DFT (LDA) run on Sb2O2ClBr, nanosheet, +4.8% in-plane uniaxial strain perpendicular to the shortest lattice vector, other dimensions fixed finished: electron affinity = 5.4 eV